We ran HSE06 on SrMg2La (space group P4/mmm) and found that its computed electronic band gap is 0.00 eV.
We ran PBEsol on MgZrPdAl (space group F$\bar{4}$3m, No. 216) (same cell size and shape as MgZrPdZn) and found that its electronic DOS in a window of about ±0.2 eV centered on the Fermi energy is 0.437 states/eV per atom, its Fermi-surface average of v$_F$ is 5.034 10⁵ m/s, its free-carrier plasma energy averaged over all directions is 4.557 eV and its ρ$_{0λ}$ averaged over transport directions is 13.50 10⁻¹⁶ Ω m².
We ran DD-RSH-CAM on CsSnTe$_2$S (space group P1, No. 1) and found that its computed electronic band gap is 1.56 eV.
We ran DD-RSH-CAM on Cs2MgC2O6 (space group R-3m) and found that its computed direct gap E$_g$,dir is 8.251 eV.
When In2Ga4AlP7 (space group Imm2) (+1% uniaxial strain along [100]) is calculated with HISS, the computed electronic band gap is 2.24 eV.
When rock-salt PbSe (space group Fm-3m) (-0.5% biaxial strain in the (110) plane) is calculated with GFN1-xTB (tight binding), the total energy per atom referenced to zero strain is 0.699 meV per atom and the direction-averaged in-plane stress σ$_{ip}$ (positive for tension) is -0.893 GPa.
We ran r²SCAN on TiRh$_2$Al$_3$ (space group P4/mmm, No. 123) (+0.75% (001) biaxial strain) and found that its unit-cell parameter a is 2.968 Å, its unit-cell edge length c is 9.726 Å, its mass per unit volume is 6.485 g/cc, its average nearest-neighbor distance is 2.614 Å, its shortest center-to-vertex distance in the Ti coordination polyhedron is 2.816 Å and its distance from Ti to its farthest first-shell neighbor is 2.968 Å.
We ran PET-OMat-S (machine-learned potential) on GeSi$_2$C$_2$Sn (space group P3m1, No. 156) and found that its minimum optical phonon frequency ω$_{min}$ at the Γ point (imaginary modes negative) is 100.9 cm⁻¹.
When Ba3SrHf2Se6S2 (space group C2) is calculated with MACE-MPA-0 (machine-learned potential), the incompressibility is 30 GPa.
We ran HSE06 on BaPtInSn$_2$ (space group Imm2, No. 44) (+1.6% (001) biaxial strain) and found that its computed electronic band gap is 0.00 eV.
When NaAgCdSiS2Se2 (space group P1) is calculated with r2SCAN+D3(BJ), the E$_f$ is -0.75 eV atom⁻¹.
We ran MS-PBEl on SrRhSi$_6$ (space group P4/mmm, No. 123) (same cell size and shape as SrRhAl$_6$) (remark: doubtful: a control may not isolate what it is meant to, or may not be quite as described) and found that its electronic DOS in a window of about ±0.2 eV centered on the Fermi energy is 0.296 states/eV per atom.
When ZrPtAl (space group P6$_3$/mmc, No. 194) is calculated with r²SCAN, the minimum optical phonon frequency ω$_{min}$ at the Γ point (imaginary modes negative) is 35.68 cm⁻¹.
We ran PET-OMat-S (machine-learned potential) on Sc6Ir3Cu2Ag (space group Immm) and found that its E$_f$ is -0.69 eV atom⁻¹.
We ran HSE06 on BaSrTiSeS$_3$ (space group P2$_1$, No. 4) (remark: doubtful: the cell and its end members may not have kept one structure) and found that its energy of mixing ΔE$_{mix}$ (reference states: BaSrTiS$_4$ and BaSrTiSe$_4$, both in space group P21/m) is 7.991 meV per atom.
We ran PBEsol on Hf$_2$Ir (space group I4/mcm, No. 140) and found that its ρ × λ parallel to the c axis is 14.33 10⁻¹⁶ Ω m².
When CaMg$_6$Y (space group P$\bar{6}$m2, No. 187) is calculated with PET-OMat-S (machine-learned potential), the volume per atom is 25.8 Å³ per atom.
We ran rVV10 on Al$_2$S$_3$ (dialuminum trisulfide) (space group C2/m, No. 12) (-1% (001) biaxial strain) and found that its minimum optical phonon frequency ω$_{min}$ at the Γ point (imaginary modes negative) is 62.02 cm⁻¹.
We ran LDA on La2Zn2AsP (space group C2/m) and found that its computed electronic band gap is 0.00 eV.
When CGeSi$_3$ (space group R3m, No. 160) is calculated with r²SCAN, the electronic DOS in a window of about ±0.2 eV centered on the Fermi energy is 0.092 states/eV per atom.
When HgMg$_3$S$_2$Te$_2$ (space group R3m, No. 160) is calculated with vdW-DF3-opt2, the E$_f$ is -0.94 eV atom⁻¹.
We ran PBEsol on LaInS$_2$ (space group R$\bar{3}$m, No. 166) and found that its low-frequency dielectric constant is 29.3.
We ran r2SCAN+D3(BJ)-ATM on Al$_6$Si$_5$ (space group R$\bar{3}$c, No. 167) (-1.6% (0001) biaxial strain) and found that its computed electronic band gap is 0.57 eV.
When Al4PAsSb2 (space group I-42m) is calculated with PBEsol, the E$_f$ is -0.27 eV atom⁻¹.